First-principles data

According to PBEsol, SrCaPI in Pmm2, #25 has a d_max from I to its first coordination shell of 3.329 Å.
According to PBE+D3(BJ), Bi4AsTe4I in C2/m, #12 ((100) plane strained biaxially by +1%) has a d_max from I to its first coordination shell of 3.327 Å and a strain along the (100) plane normal of -1.181 %.
According to PBEsol, CsPbBr2I in Amm2, #38 has a d_max from I to its first coordination shell of 3.149 Å.
According to PBEsol, In4Sb3I3 in P2/m (-2.25% biaxial strain in the (001) plane) has a d_max from I to its first coordination shell of 3.193 Å and a strain along the (001) plane normal of 1.320 %.
According to PBE, BaPI in Cc, #9 ((010) plane strained biaxially by +0.8%) has a d_max from I to its first coordination shell of 2.633 Å and a strain along the (010) plane normal of -0.960 %.
At the PBE level, Cs2Ni2Cl3I3 in Cm, #8 (uniaxially strained by -0.5% along [001]) shows a d_max from I to its first coordination shell of 2.773 Å and an average transverse strain of 0.141 %.
At the PBEsol level, Cs2SnBr3I3 in Fmm2 shows a d_max from I to its first coordination shell of 2.858 Å.
According to rev-vdW-DF2, AuTlI4 in P2_1/c, #14 ((001) plane strained biaxially by +1.5%) has a d_max from I to its first coordination shell of 2.699 Å.
According to PBEsol, CsRbAg4I6 in Amm2 has a d_max from I to its first coordination shell of 2.920 Å.
At the PBE+D3(BJ) level, Zr2I3Br3 in Pm, #6 (at p = 1.5 GPa) shows a d_max from I to its first coordination shell of 2.880 Å and a ΔV/V of -8.334 %.